DFT results

We ran GGA-PBEsol on the sodium tin hydride NaSnH (P2_1/m) and found that its minimum optical phonon frequency ω_min at the Γ point (imaginary modes negative) is 81.70 1/cm.